First-principles data

nickel aluminum arsenide (Ni$_{2}$AlAs) (space group Pmc2$_{1}$), +2% isotropic strain within the (100) plane | SevenNet-0 (machine-learned potential) | energy relative to the unstrained cell: 2.585 meV/atom | mean in-plane stress, positive in tension: 1.469 GPa
Cs$_{2}$Tl$_{2}$BrCl$_{5}$ (space group I4mm), uniaxial [100] strain of -3.6% | GGA-PBEsol | energy relative to the unstrained cell: 1.944 meV/atom | uniaxial stress, positive in tension: -0.433 GPa
scandium nitride (ScN) (space group P6$_{3}$/mmc), ε$_{biax}$ = +1.5% in the (0001) plane, all other strains zero | DFT-LDA | energy relative to the unstrained cell: 7.361 meV/atom | mean in-plane stress, positive in tension: 5.894 GPa
Na2Zn2SiSe (space group P4mm), +1.5% biaxial strain in the (001) plane | PET-OMAD-S (machine-learned potential) | energy relative to the unstrained cell: 2.059 meV/atom | mean in-plane stress, positive in tension: 1.035 GPa
sodium lithium iron fluoride (NaLiFe$_{2}$F$_{6}$) (space group Amm2), +2% strain along the [001] axis, no transverse cell relaxation | PET-OMat-S (machine-learned potential) (remark: doubtful: it relaxed to a cell whose proportions differ from the given one's by over 8%) | energy relative to the unstrained cell: 1.147 meV/atom | uniaxial stress, positive in tension: 1.532 GPa
barium titanium tin oxide (Ba$_{2}$TiSnO$_{6}$) (space group Fm-3m), +1.5% isotropic strain within the (110) plane | PET-OMAD-S (machine-learned potential) | energy relative to the unstrained cell: 5.910 meV/atom | mean in-plane stress, positive in tension: 4.614 GPa
potassium lanthanum titanium oxide (KLaTi$_{2}$O$_{6}$) (space group I-42m), uniaxial [001] strain of +1% | PBEsol+U | energy relative to the unstrained cell: 0.950 meV/atom | uniaxial stress, positive in tension: 2.538 GPa
magnesium zinc oxide (MgZnO$_{2}$) (space group P3m1), uniaxial [11-20] strain of -2.25% | rigid-ion Morse (force field) | energy relative to the unstrained cell: 1.835 meV/atom | uniaxial stress, positive in tension: -2.244 GPa
InAlPSb (space group Pmm2), -1.5% isotropic strain within the (010) plane | r²SCAN | energy relative to the unstrained cell: 4.809 meV/atom | mean in-plane stress, positive in tension: -1.893 GPa
anti-K2NiF4-type Ca$_{4}$Bi$_{2}$O, uniaxial [001] strain of -1.5% | MACE-MPA-0+D3(BJ) (machine-learned potential) | energy relative to the unstrained cell: 1.219 meV/atom | uniaxial stress, positive in tension: -0.988 GPa
KSbO$_{3}$ (space group Pnma), ε$_{biax}$ = +2.4% in the (100) plane, all other strains zero | PET-OMAD-S (machine-learned potential) (remark: doubtful) | energy relative to the unstrained cell: 14.78 meV/atom | mean in-plane stress, positive in tension: 7.271 GPa
barium zirconium titanium oxide (Ba$_{2}$ZrTiO$_{6}$) (space group P4/mmm), uniaxial [110] strain of -1% | GGA-PBEsol | energy relative to the unstrained cell: 1.261 meV/atom | uniaxial stress, positive in tension: -2.894 GPa